Ni3Al4O9 (space group Cm)
functional: hybrid DFT (HSE06)
calculated smallest direct band-gap energy Eg,dir: 4.87 eV

PbBaS4 (space group C2, no. 5), (1 0 -1)-oriented surface
functional: DFT (r2SCAN)
E_surf: 0.24 J/m^2

Sn2Ca3As2Se2 (space group R-3m, no. 166)
functional: hybrid DFT (HSE06)
calculated smallest direct band-gap energy Eg,dir: 0.89 eV

aluminium orthophosphate-31 (space group R-3, no. 148)
functional: hybrid DFT (HSE06)
calculated smallest direct band-gap energy Eg,dir: 7.58 eV